Simulation summary

With r²SCAN+rVV10, we obtain for Be(OH)2 (space group P42/nmc) a formation energy of -1.7 eV/atom. As measured, Be(OH)2 (beta, P212121) has a formation enthalpy of -216.5 kcal/mol, or -1.878 eV/atom (298 K).

With VASP (PBEsol), we obtain for 3C-SiC, doped with 10^16.2 cm⁻³ Al, grown at 1400 °C with anion share 0.9 and 10^−4 bar of hydrogen, annealed at 1250 °C (remark: hydrogen from H2 or its compound with the anion, whichever gives it the lower chemical potential) a log₁₀ of the free-hole density nh in cm⁻³ of 16.20, an acceptor transition level relative to the VBM of 0.0839 eV, a log10 concentration at the solubility limit (at./cm³) of 19.73 and a supersaturation Δμ of -1.28 eV.